DFT results

rev-vdW-DF2//r²SCAN+rVV10 predicts that the reaction [C6H17N2Si]* + Mo(C6H6)2 → [C6H17N2Si]Mo(C6H6)* + C6H6 at a full inhibitor layer of bis(dimethylamino)dimethylsilane (bound by SiMe2(NMe2)2 → SiC6H17N2* + ½ H2; 2.0 per nm²) on bare Mo(110) surface (1.54 nm² of surface per supercell) (remark: not checked against measurements; a spectator ligand has slipped on or left its metal; a structure isn't fully relaxed; from a constrained structure, not a true saddle) has an ETS − E(separated reactants) of 2.03 eV.